An ultrathin sheet of ordered Mo0.5W0.5Te2 was studied in PBE, where its formation energy equals -0.17 eV/atom.
trigonal Cd3ZnSe2Te2 in P3m1 (uniaxial strain ε = -1.5% along [0001]) was studied in Stillinger-Weber (force field), where its lowest optical phonon at the zone centre (negative if imaginary) equals 39.03 cm⁻¹.